Computed values

[r2SCAN+rVV10//rev-vdW-DF2] reaction Rh(acac)3* → Rh(acac)2* + acac* on Rh(111) precovered with 2.5 CH3 per nm², 1.57 nm² cell, acac: acetylacetonate (remark: the same calculation in rev-vdW-DF2 missed its lab check on clean surfaces' barriers; the layer rearranges into a higher form than its reference, and a lower one may exist; the search may have missed a lower arrangement of the layer; DFT didn't follow the whole path; the saddle is mainly another motion than the bond's breaking; the slab's lower magnetic state isn't used; the clean surface's value is doubtful): energy of the transition state less that on the clean surface, both relative to the gas = 0.65 eV
[r2SCAN+rVV10//rev-vdW-DF2] reaction Ru(PhEt)(chd)* → Ru(cyclo[C(CHCH3)CHCHCHCHCH])(chd)* + H* on Ru(0001) precovered with 7.5 NH per nm², 1.59 nm² cell, PhEt: ethylbenzene, chd: 1,3-cyclohexadiene (remark: the same calculation in rev-vdW-DF2 missed its lab check on clean surfaces' barriers; it binds differently on the clean surface): energy of the transition state less that on the clean surface, both relative to the gas = 1.14 eV
[optB88-vdW//rev-vdW-DF2] cleavage of CO₂* into CO* and O* on Mo(110) with 10.7 CO per nm² preadsorbed, slab cell with a surface area of 1.12 nm² (remark: the same calculation in rev-vdW-DF2 missed its lab check on clean surfaces' barriers; the saddle is mainly another motion than the bond's breaking; it binds differently on the clean surface): energy of the transition state less that on the clean surface, both relative to the gas = 1.68 eV